First-principles data

ωB97M-V//r²SCAN+rVV10 gives tetraisopropoxohafnium adsorbed on amorphous HfO2 with 6.7 OH per 100 Å² of surface (2.39 nm² periodic slab model) (remark: not checked against measurements; one patch of a glass that a learned potential made) a molecular ΔE_ads (negative for binding) of -3.60 eV.
transition-state theory on r²SCAN+rVV10 gives H2 adsorbed on a full inhibitor layer of trimethoxy(phenyl)silane (bound by SiPh(OMe)3 → SiC9H13O3* + ½ H2; 1.3 per nm²) on bare Mo(110) (1.54 nm² cell, gas at 10 Pa) (remark: this method missed its lab check on layers' densities and losses) a log10 of the equilibrium fractional coverage by the intact molecule at 250 °C, ignoring reactions of -6.3.
r²SCAN+rVV10 gives bis(ethylcyclopentadienyl)ruthenium adsorbed on a full inhibitor layer of acetone (bound by acetone → C3H5O* + ½ H2; 3.4 per nm²), less one molecule per cell, on bare TiN(100) (1.78 nm² cell) (remark: not checked against measurements) a molecular ΔE_ads (negative for binding) of -1.18 eV.
r²SCAN+rVV10 predicts that bis(1-dimethylamino-2-propoxo)nickel adsorbed on bare Ru(0001) (1.57 nm² cell) (remark: the adsorbed molecule has a nearly broken bond) has a molecular ΔE_ads (negative for binding) of -3.47 eV.
r²SCAN+rVV10 predicts that the reaction Ru(acac)3 → Ru(acac)2* + acac* (Ru(acac)3 = tris(acetylacetonato)ruthenium) on clean W(110) surface (1.48 nm² periodic slab model) (remark: not checked against measurements; a structure isn't fully relaxed) has a ΔE_r for forming the adsorbed products from the non-interacting reactants of -7.28 eV.
transition-state theory on optB88-vdW//r²SCAN+rVV10 gives the reaction [C2H3O2]* + MoCl5 → Cl* + [C2H3O2]MoCl4* at a full inhibitor layer of acetic acid (bound by AcOH + OH* → C2H3O2* + H2O; 5.7 per nm²) on wurtzite CoO(0001) with 5.7 bridging OH per nm² (a model of cobalt's native oxide) (1.40 nm² cell, gas at 10 Pa) (remark: not checked against measurements; from a constrained structure, not a true saddle; its electronic state is in doubt; other bonds change too; the top may be a constrained point on the way into the layer; this method nearly closes the oxide's gap; with estimated vibrations) a log10 of the backward rate constant (s⁻¹) at 400 °C of 5.9.
transition-state theory on optB88-vdW//r²SCAN+rVV10 gives the reaction Ru(PhEt)(Et-chd) → Ru(PhEt)* + Et-chd (Ru(PhEt)(Et-chd) = (1-ethyl-1,4-cyclohexadiene)(ethylbenzene)ruthenium) on Si(100)-(2×1), with one Cl on each dimer atom (1.18 nm² cell, gas at 10 Pa) (remark: not checked against measurements) an Arrhenius activation energy of the gaseous product's desorption step, 250 °C of 0.60 eV and a decadic logarithm of the rate constant for release of the gaseous product from the surface in s⁻¹ at 250 °C of 10.7.
r²SCAN+rVV10 predicts that (ethylcyclopentadienyl)(pyrrolyl)ruthenium adsorbed on a full inhibitor layer of butanethiol (bound by BuSH → C4H9S* + ½ H2; 6.1 per nm²), less one molecule per cell, on clean Cu(111) surface (1.48 nm² periodic slab model) (remark: not checked against measurements) has a molecular ΔE_ads (negative for binding) of -0.62 eV.
transition-state theory on ωB97M-V//r²SCAN+rVV10 gives the reaction C2F3O2* + H2O → CF3COOH + OH* at a full inhibitor layer of CF3COOH (bound by CF3COOH + OH* → C2O2F3* + H2O; 3.4 per nm²) on amorphous SiO2 with 4.1 OH per 100 Å² of surface (surface cell area 1.45 nm², p = 10 Pa) (remark: r2SCAN+rVV10 missed its lab check on layers' densities and losses; an unconfirmed saddle; one patch of a glass that a learned potential made; the loss may only thin the layer; the slab has a lower form; with estimated vibrations) a log10 of the net rate per site in s⁻¹ at 150 °C, ignoring competing reactions of -1.7, a log10 of the net rate per site in s⁻¹ at 250 °C, ignoring competing reactions of -0.8, a log10 of the net rate per site in s⁻¹ at 350 °C, ignoring competing reactions of -0.1 and a log10 of the net rate per site in s⁻¹ at 450 °C, ignoring competing reactions of 0.4.
r²SCAN+rVV10 gives the reaction C4H10O3P* + H2O → BuPO3H2 + OH* at a full inhibitor layer of butylphosphonic acid (bound by BuPO3H2 → PC4H10O3* + ½ H2; 5.4 per nm²) on clean Co(0001) surface (1.47 nm² periodic slab model) (remark: this method missed its lab check on layers' densities and losses; a lower path may exist; a structure isn't fully relaxed) an E_a from the adsorbed state of 0.93 eV and an E_TS relative to the separated reactants of 0.66 eV.
transition-state theory on rev-vdW-DF2//r²SCAN+rVV10 predicts that the reaction [C6H6N]* + MoCl5 → Cl* + [C6H6N]MoCl4 at a full inhibitor layer of aniline (bound by aniline → C6H6N* + H*; 4.5 per nm²) on clean C54-TiSi2(001) (surface cell area 1.57 nm², p = 10 Pa) (remark: not checked against measurements; from a constrained structure, not a true saddle; the adsorbed precursor is ionized, so this holds only at about one per cell; the slab has a lower form; with estimated vibrations) has a log10 of the rate constant from the adsorbed state in s⁻¹ at 400 °C of -4.7.
transition-state theory on optB88-vdW//r²SCAN+rVV10 gives the reaction O-[C4H12NSi]* + Hf(NMe2)4 → O-Hf(NMe2)3* + [C4H12NSi]NMe2 (Hf(NMe2)4 = tetrakis(dimethylamido)hafnium) at a full inhibitor layer of bis(dimethylamino)dimethylsilane (bound by SiMe2(NMe2)2 + H* → SiC4H12N* + C2H7N; 1.9 per nm²) on disordered RuO2 layer on Ru(0001), with 3.8 OH per nm² (a model of ruthenium's native oxide) (1.57 nm² cell, gas at 10 Pa) (remark: not checked against measurements; from a constrained structure, not a true saddle; its electronic state is in doubt; one patch of a glass that a learned potential made; with estimated vibrations) a log10 of the net rate per site in s⁻¹ at 150 °C, ignoring competing reactions of -8.8, a log10 of the net rate per site in s⁻¹ at 250 °C, ignoring competing reactions of -8.1 and a log10 of the net rate per site in s⁻¹ at 350 °C, ignoring competing reactions of -7.6.